1. clean Al(111) surface, Hf atom (bonded to 3 N and 5 C) of intact adsorbed HfCp(NMe2)3, adsorbed at a surface density of 0.91 × 10¹⁴ per cm²: RPBE ΔSCF on r2SCAN+rVV10 geometries (remark: its lab check passed, but had no case like this; its calibration, in a metal, may not carry over; the hole is probably overscreened in this small cell; a charge-transfer final state, so the main line may lie higher; less sure for a transition metal in a compound) EB(Hf 4f7/2) (EF = 0, calibrated to one experimental line) 16.36 eV
2. GaAl₃P₄ (P4̄3m, No. 215), Zr substituting for Al, ordered phase of the alloy: r2SCAN with HSE06 band edges (remark: a further charge may be stable; this method missed its lab check) maximum stable charge state 1 e, lowest charge state that is stable 0.00 e
3. hydroxylated (101) face of α-cristobalite SiO₂ with 4.9 OH nm⁻² present as single silanols, gain peak (mostly the O-H stretch of hydrogen-bonded OH bonded to Si; the lower in wavenumber of 2 such) in the infrared difference spectrum (after less before, reacting groups only, field normal to the surface, 20 cm-1 line width) of the step Hf-O-H* + ZnEt2 → Hf-O-ZnEt* + C2H6 (earlier: HfCl4 binds at O-H and loses Cl as HCl, then H2O replaces the grafted group's Cl with OH, releasing HCl (three times)), A_cell = 1.6 nm²: r2SCAN+rVV10 (remark: not checked against measurements; the product may have lower forms) height-matched single-line IR intensity gained per simulation cell 340 km/mol
4. an O vacancy with added F near the interface of SiO2 on Si0.75Ge0.25(001) strained to Si, 5.6 Å into the amorphous SiO2 from interface 1: HISS (remark: one site in one model; the same calculation in HSE06 missed its lab check) +1/0 CTL relative to the Si₀.₇₅Ge₀.₂₅ VBM 0.90 eV
5. In-Zn-O in the amorphous phase (In:Zn at. ratio 5:1), In atom (with a share of the trapped electrons; neighbours O at 2.11, 2.17, 2.24, 2.26 and 2.34 Å; nearest metal In at 2.91 Å; 2.42 Å from the defect) at an O vacancy holding one H (charge -1; as H on metal; the missing O was bonded to 4 In; nearest metals In at 2.0 Å, In at 2.2 Å, In at 2.3 Å, In at 2.4 Å and Zn at 3.3 Å): LAK ΔSCF on r2SCAN geometries (remark: not checked against measurements; a learned potential made the glass; it may ionize in a larger cell; metals trap two of the electrons, and in HSE06 such forms are almost never as stable as charge +1; without the cell's charged background, about 0.2 eV higher per unit of positive charge) indium 3d core-level binding energy minus its mean value in the film without defects -0.50 eV
6. dissociation of adsorbed CH₂NH₂ into adsorbed CH₂NH and H on the Al/Ru-terminated RuAl(110) surface: RPBE//rev-vdW-DF2 (remark: not checked against measurements) energy of reaction with all species adsorbed separately -0.25 eV
7. monoclinic ZrO₂ (P2₁/c, No. 14), defect pair of Mg substituting for Zr and N substituting for O, charge 0, at a 3-fold site of O, C1 symmetry, atom: the defect's N, with 1 O, 2 Zr and 1 Mg as neighbours: DFT-r2SCAN on-site force constant along the stiffest axis (all other atoms fixed) 32.9 eV/Å², intermediate principal value of the onsite force-constant tensor Φii (all other atoms clamped) 15.1 eV/Å², self-force constant along the softest principal axis with the rest of the lattice frozen 7.30 eV/Å²
8. the third transition state in the aqueous cleavage of the Ti-N bond of Ti(OH)3-NHTi(OH)3 (a cluster model of the oxidised surface of a nitride of Ti) by oxalic acid, 3 further explicit waters, etchant at 1 mol/L, a path on which the metal first binds the new group; at this point: Ti-N breaks: ωB97M-V/SMD//B3LYP-D4 Wiberg bond index (WBI) for the Ti-N bond to the departing group 0.06, IAO charge on the central Ti atom 1.50 e, IAO atomic charge on the departing N atom -0.85 e
9. gaseous SbHCl2, name: dichlorohydridoantimony: G0W0@ωB97X-D3(BJ)//ωB97X-D3(BJ) (remark: not checked against measurements) electron binding energy of occupied level 2, numbered downward from the highest with degenerate levels taken together 11.8 eV, electron binding energy of occupied level 3, numbered downward from the highest with degenerate levels taken together 12.0 eV, electron binding energy of occupied level 4, numbered downward from the highest with degenerate levels taken together 12.8 eV, electron binding energy of occupied level 5, numbered downward from the highest with degenerate levels taken together 13.7 eV, electron binding energy of occupied level 6, numbered downward from the highest with degenerate levels taken together 13.8 eV, electron binding energy of occupied level 7, numbered downward from the highest with degenerate levels taken together 18.7 eV
10. 4H-SiC(000-1), with one H on each top C atom, after replacing 3.1 H per nm² by Cl, 0.98 nm² cell: r2SCAN+rVV10 (remark: from a provisional projection; on the hexagonally stacked one of this polytype's two terraces) ICOHP(Cl-C), mean for added Cl bonded to 1 C -7.03 eV, ICOBI_avg (Cl–C) for added Cl with 1 Cl–C bonds 0.92
11. the second transition state in the aqueous cleavage of the Sc-N bond of Sc(OH)2(H2O)-NHSc(OH)2(H2O) (a cluster model of ScN) by HF2⁻, 3 further explicit waters, etchant at 1 mol/L, a path on which the metal first binds the new group; at this point: Sc-F forms and Sc-O breaks: B3LYP-D4/C-PCM d(Sc–N) for the bond to the leaving group 2.219 Å, magnitude of the imaginary wavenumber 109 1/cm, forming Sc–F bond distance 2.585 Å, angle θ between the incipient bond and the bond to the leaving group (LG) 139 deg
12. aqueous cleavage of the Si-H bond of Si(OH)-H on an edge of a ten-atom cage cut from silicon and capped with H, as on a (100) face (a cluster model of silicon) by F⁻ with NH4⁺, associative reaction path, 1 M etchant as a preformed complex, 3 added explicit waters: ωB97M-V/SMD//B3LYP-D4 (remark: this method missed its lab check; the change with temperature is unreliable) Gibbs energy of activation at 80 °C taken as the largest increase from the reactants or any preceding minimum 83.8 kJ mol⁻¹, log10 k (Eyring, per bond, k in s⁻¹, 80 °C, 1 M preassociated etchant) 0.5